Calculated properties

At the HISS level, an O vacancy with added H and OH near the interface of amorphous SiO2 on amorphous InGaZnO4 (model 2) (5.7 Å into the amorphous SiO2 from interface 1) (remark: one site in one model; shallow levels aren't counted; a lower structure may be missing) shows a charge state stable throughout the band gap of amorphous InGaZnO4 of 0.00 e.
At the TASK level, H_i near the a-Al2O3/a-InGaZnO4 interface (1.7 Å into the amorphous InGaZnO4 from interface 1, bonded to 1 O at charge +1, bonded to 1 Ga + 1 In at charge -1) (remark: one site in one model; shallow levels aren't counted) shows a charge state stable throughout the band gap of amorphous InGaZnO4 of 1 e.